Calculated properties

[r2SCAN+rVV10] free-standing Hf0.5Zr0.5O2 slab (parent phase: non-polar orthorhombic Pbcn, orientation: (101), cation layers: 8), indexed on a 4.9 × 5.7 × 5.2 Å cell, Hf and Zr in alternate planes, bare (remark: not checked against measurements; it may have no barrier to the lower form; only metastable): ⟨q_Bader⟩ of cations in cation layer 1 (numbered from the higher-E_vac side) = 2.61 e, ⟨q_Bader⟩ of cations in cation layer 2 (numbered from the higher-E_vac side) = 2.65 e, ⟨q_Bader⟩ of cations in cation layer 3 (numbered from the higher-E_vac side) = 2.66 e, ⟨q_Bader⟩ of cations in cation layer 4 (numbered from the higher-E_vac side) = 2.67 e, ⟨q_Bader⟩ of cations in cation layer 5 (numbered from the higher-E_vac side) = 2.67 e, ⟨q_Bader⟩ of cations in cation layer 6 (numbered from the higher-E_vac side) = 2.66 e
[r2SCAN+rVV10] substrate-free HfO2 film with a thickness of 5 cation layers, cut parallel to the (100) plane of the polar Pca21 crystal, polar axis c, bare (remark: not checked against measurements): cation Bader charge averaged over cation layer 1 on both sides (layer 1 = outermost) = 2.58 e, cation Bader charge averaged over cation layer 2 on both sides (layer 1 = outermost) = 2.65 e, cation Bader charge averaged over cation layer 3 on both sides (layer 1 = outermost) = 2.66 e
[r2SCAN+rVV10] a free-standing (111) film of 2 cation layers cut from monoclinic (P21/c) ZrO2, with 4 × (O replaced by 2 F) on each face per 49 Å² cell (remark: not checked against measurements): cation Bader charge averaged over cation layer 1 on both sides (layer 1 = outermost) = 2.75 e